1. xenotime-type LuPO₄, 300 K: r2SCAN frequency below which heat is carried in 100 nm grains (50%) 86 cm-1, frequency below which heat is carried in 100 nm grains (90%) 208 cm-1